Compound; Space group; System; Functional; Result
Lu2Se3; Immm, orthorhombic; -; r2SCAN meta-GGA; volume 27.3 Å³/atom
α-cristobalite SiO2; P41212; Ga substituting for Si, 12.5% Ga; DFT (PBE); "net spin moment of the cell 0.998 μB; largest spin moment on one atom 0.121 μB"